Compound	Space group	System	Theory	Remark	Result	experiment
MnSeO3	Pnma	-	HSE06 hybrid DFT	not the ground state	maximum atom-resolved spin moment 4.600 μB	ordered moment = 4.64 μB (perovskite, for Mn, 2.6 K, neutron powder diffraction)
SnGeS4	P3m1	Ga substituting for Sn, 1 in 4	DFT-LDA	doubtful: it includes the strain energy of another functional's geometry	substitutional energy 0.18 eV	-